Calculated properties

At the PBEsol + spin-orbit coupling level, orthorhombic intermetallic CaBi2 (Cmcm, orthorhombic) shows an energy below which phonons contribute half of the electrical resistivity at 77 K of 7.3 meV. At the PBEsol + spin-orbit coupling level, cubic strontium tantalum oxide Sr3Ta4O12 (Im-3, cubic) shows an energy below which phonons contribute half of the electrical resistivity at 77 K of 17 meV. At the DFT (r2SCAN) level, monoclinic lanthanum ruthenium silicide LaRuSi2 (P2_1/m, monoclinic) shows an energy below which phonons contribute half of the electrical resistivity at 77 K of 14 meV. At the PBEsol + spin-orbit coupling level, Y4Sb3Te (Pmmm) shows an energy below which phonons contribute half of the electrical resistivity at 77 K of 15 meV.